Simulation summary

Calculations on the reaction O-[C4H12NSi]* + Hf(NO3)4 → O-Hf(NO3)3* + [C4H12NSi]NO3 at a full inhibitor layer of bis(dimethylamino)dimethylsilane (bound by SiMe2(NMe2)2 + H* → SiC4H12N* + C2H7N; 1.7 per nm²) on amorphous HfO₂ surface bearing 6.7 OH groups per nm² (1.19 nm² cell, gas at 10 Pa) with transition-state theory on rev-vdW-DF2//r²SCAN+rVV10 (remark: not checked against measurements; an unconfirmed saddle; one patch of a glass that a learned potential made; with estimated vibrations) yield a log10(r_net / s⁻¹) per site at 150 °C, competing reactions neglected of -21.9, a log10(r_net / s⁻¹) per site at 250 °C, competing reactions neglected of -18.5 and a log10(r_net / s⁻¹) per site at 350 °C, competing reactions neglected of -16.1.

Calculations on dicarbonyl(cyclopentadienyl)cobalt adsorbed on a full inhibitor layer of (dimethylamino)trimethylsilane (bound by SiMe3(NMe2) + H* → SiC3H9* + C2H7N; 2.8 per nm²), less one molecule per cell, on amorphous SiO₂ surface bearing 4.1 OH groups per nm² (1.45 nm² cell, gas at 10 Pa) with transition-state theory on HSE06-D3(BJ)//r²SCAN+rVV10 (remark: not checked against measurements; one patch of a glass that a learned potential made; the slab has a lower form; with estimated vibrations) yield a log10(equilibrium coverage) of the molecularly adsorbed species at 250 °C, as a fraction of sites and with reactions neglected of -7.5.

Calculations on the reaction C9H13O3Si* + H2 → SiPh(OMe)3 + H* at a full inhibitor layer of trimethoxy(phenyl)silane (bound by SiPh(OMe)3 → SiC9H13O3* + ½ H2; 1.3 per nm²) on bare Mo(110) (1.54 nm² cell) with optB88-vdW//r²SCAN+rVV10 (remark: r2SCAN+rVV10 missed its lab check on layers' densities and losses; a barrierless path may exist) yield an activation energy from the adsorbed state of 0.34 eV, an E_TS − E(separated reactants) of 0.11 eV and a largest barrier from a minimum on the path itself of 1.41 eV.

With transition-state theory on r²SCAN+rVV10, we obtain for the reaction O-[C3H9Si]* + MoCl5 → O-MoCl4* + [C3H9Si]Cl at a full inhibitor layer of (dimethylamino)trimethylsilane (bound by SiMe3(NMe2) + H* → SiC3H9* + C2H7N; 2.8 per nm²) on hydroxylated (0001) face of hexagonal wurtzite ZnO with OH in bridging positions at 5.6 groups per nm² (1.44 nm² cell, gas at 10 Pa) (remark: not checked against measurements; a surface atom is drawn up, over an unknown barrier; from a constrained structure, not a true saddle; may be too low, as electrons probably enter the slab's coarsely sampled conduction band; other bonds change too; the polar slab has an unscreened field; the top may be a constrained point on the way into the layer; with estimated vibrations) an E_a(from adsorbed state, 400 °C) in the Arrhenius rate law of 1.20 eV, a log₁₀ of the Arrhenius prefactor for the surface reaction starting from the adsorbed state, in s⁻¹, at 400 °C of 11.4, a log10 k_fwd (k_fwd in s⁻¹, adsorbed reactant) at 400 °C of 2.3, a common logarithm of the rate coefficient for the reverse process (per second) at 400 °C of -8.9 and a decadic logarithm of the reaction probability per incident molecule at 400 °C of -11.7.

With RPBE//r²SCAN+rVV10, we obtain for the reaction MeSO3H → CH3O3S* + H* (by C-H scission; MeSO3H = methanesulfonic acid) on clean (0001) surface of ruthenium (1.01 nm² cell) (remark: not checked against measurements) a ΔE, separated reactants → adsorbed products, annealed surface of -0.13 eV.

Calculations on the reaction Ru(dmbd)(CO)3 → Ru(dmbd)(CO)2* + CO (Ru(dmbd)(CO)3 = tricarbonyl(2,3-dimethylbutadiene)ruthenium) on β-Si₃N₄(0001) with Cl and NH coverages of 6.0 and 6.0 nm⁻² (1.50 nm² cell) with optB88-vdW//r²SCAN+rVV10 (remark: not checked against measurements) yield a ΔE_rxn (separated reactants → adsorbed products) of 0.83 eV, a reaction energy from the separated reactants to the separated products of 0.99 eV and a desorption energy of the gaseous by-product of 0.17 eV.

With transition-state theory on rev-vdW-DF2//r²SCAN+rVV10, we obtain for (cyclopentadienyl)trimethoxohafnium adsorbed on a full inhibitor layer of butanethiol (bound by BuSH → C4H9S* + ½ H2; 6.1 per nm²) on clean (111) surface of copper (1.48 nm² cell, gas at 10 Pa) (remark: not checked against measurements; with estimated vibrations) a log10(equilibrium coverage) of the molecularly adsorbed species at 250 °C, as a fraction of sites and with reactions neglected of -11.6.

Calculations on H2 adsorbed on amorphous TiO2 with 4.1 OH per nm², carrying the product of Ru(acac)2(CO)2 → Ru(acac)2(CO)* + CO (1.46 nm² cell) with r²SCAN+rVV10 (remark: not checked against measurements; one patch of a glass that a learned potential made) yield an adsorption energy for molecular (undissociated) adsorption, negative if favourable of -0.09 eV.

With transition-state theory on ωB97M-V//r²SCAN+rVV10, we obtain for methoxo(methyl)bis(methylcyclopentadienyl)hafnium adsorbed on 4H-SiC(0001) surface with each outermost Si atom capped by a single H (0.98 nm² cell, gas at 10 Pa) (remark: not checked against measurements; on the hexagonally stacked one of this polytype's two terraces) a log10(equilibrium coverage) of the molecularly adsorbed species at 250 °C, as a fraction of sites and with reactions neglected of -7.4.

Calculations on dicobalt hexacarbonyl tert-butylacetylene adsorbed on a full inhibitor layer of butanethiol (bound by BuSH → C4H9S* + ½ H2; 5.6 per nm²) on clean TiN(100) (1.78 nm² cell) with optB88-vdW//r²SCAN+rVV10 (remark: not checked against measurements; its electronic state is in doubt; the reference layer relaxed to a lower form) yield an adsorption energy for molecular (undissociated) adsorption, negative if favourable of -0.80 eV.

Calculations on the reaction [C5H5N]* + Ru(tmm)(CO)3 → [C5H5N]Ru(tmm)(CO)2* + CO (Ru(tmm)(CO)3 = tricarbonyl(trimethylenemethane)ruthenium) at a full inhibitor layer of pyridine (bound by pyridine → pyridine*; 1.9 per nm²) on Ru(0001) surface covered by disordered RuO₂ with 3.8 OH/nm² (Ru native-oxide model) (1.57 nm² cell) with r²SCAN+rVV10 (remark: not checked against measurements; from a constrained structure, not a true saddle; one patch of a glass that a learned potential made; other bonds change too; the reference layer relaxed to a lower form; the true top may be higher) yield an E_TS − E(separated reactants) of 1.84 eV and an activation energy from the adsorbed state of 2.92 eV.

With r²SCAN+rVV10, we obtain for the reaction Ge-H* + Hf(NMe2)4 → Ge-NMe2* + HfH(NMe2)3 (Hf(NMe2)4 = tetrakis(dimethylamido)hafnium) on Ge(100)-(2×1) with H-Ge-Ge-H surface dimers (one H per dimer atom) (1.28 nm² cell) (remark: this method missed its lab check on barriers; a lower path may exist) an activation energy from the adsorbed state of 1.04 eV and an E_TS − E(separated reactants) of 0.35 eV.

With transition-state theory on rev-vdW-DF2//r²SCAN+rVV10, we obtain for tetrakis(dimethylamido)hafnium adsorbed on a full inhibitor layer of benzoic acid (bound by PhCOOH → C7H5O2* + ½ H2; 2.0 per nm²), less one molecule per cell, on clean (110) surface of tungsten (1.48 nm² cell) (remark: not checked against measurements; with estimated vibrations) an activation energy for molecular desorption from the Arrhenius equation at 250 °C of 1.74 eV, a log10 of the first-order rate constant for molecular desorption in s⁻¹ at 150 °C of 2.9, a log10 of the first-order rate constant for molecular desorption in s⁻¹ at 250 °C of 6.9 and a log10 of the first-order rate constant for molecular desorption in s⁻¹ at 350 °C of 9.6.

Calculations on the reaction [C6H6N]* + Ru(EtCp)2 → EtCp* + [C6H6N]Ru(EtCp) (Ru(EtCp)2 = bis(ethylcyclopentadienyl)ruthenium) at a full inhibitor layer of aniline (bound by aniline + OH* → C6H6N* + H2O; 2.7 per nm²) on a-MoO₃ surface (4.1 OH nm⁻²) representing the native oxide of molybdenum (1.46 nm² cell) with r²SCAN+rVV10 (remark: not checked against measurements; a structure isn't fully relaxed; from a constrained structure, not a true saddle; one patch of a glass that a learned potential made) yield an E_TS − E(separated reactants) of 1.25 eV and an activation energy from the adsorbed state of 2.19 eV.

With transition-state theory on r²SCAN+rVV10, we obtain for the reaction Hf(NMe2)4 → C8H23HfN4* + H* (by C-H scission; Hf(NMe2)4 = tetrakis(dimethylamido)hafnium) at a full inhibitor layer of butanethiol (bound by BuSH → C4H9S* + H*; 4.4 per nm²) on clean NiSi(010) facet (space group No. 62 in the Pnma setting, shortest lattice vector b) (1.13 nm² cell, gas at 10 Pa) (remark: not checked against measurements; crowded by its periodic images; the slab has a lower form; with estimated vibrations) an E_a(from adsorbed state, 250 °C) in the Arrhenius rate law of 2.58 eV, a log₁₀ of the Arrhenius prefactor for the surface reaction starting from the adsorbed state, in s⁻¹, at 250 °C of 7.0 and a log10 k_fwd (k_fwd in s⁻¹, adsorbed reactant) at 250 °C of -17.8.

Calculations on tetrakis(dimethylamido)hafnium adsorbed on a full inhibitor layer of butylphosphonic acid (bound by BuPO3H2 → PC4H10O3* + H*; 2.8 per nm²) on wurtzite CoO(0001) with 5.7 bridging OH per nm² (a model of cobalt's native oxide) (1.40 nm² cell) with optB88-vdW//r²SCAN+rVV10 (remark: not checked against measurements; this method nearly closes the oxide's gap) yield an adsorption energy for molecular (undissociated) adsorption, negative if favourable of -1.34 eV.